Simulation summary

1. SnCuF6 (No. 2), (010) slab, outermost layer F, subsurface 2 F: DFT (r2SCAN) direction-averaged surface stress (tensile positive) 0.2 N/m
2. β-bismuth tetratitanate, (010) slab, outermost layer Bi2Ti4O11, subsurface Bi2Ti4O11: DFT (r2SCAN) direction-averaged surface stress (tensile positive) 0.6 N/m
3. NbZnAl (Imma), (110) surface, ending in half a plane of Nb over ZnAl: DFT (r2SCAN) direction-averaged surface stress (tensile positive) 1.7 N/m
4. MnLaSiN (No. 129), (101) slab, outermost layer La, subsurface Mn: DFT (r2SCAN) direction-averaged surface stress (tensile positive) 0.3 N/m